| crystal | symmetry | functional | remark | highest zone-center phonon [cm⁻¹] |
|---|---|---|---|---|
| Mg<sub>2</sub>ZrZn<sub>6</sub> | P6/mmm, #191 | PBEsol | without LO-TO splitting | 216 |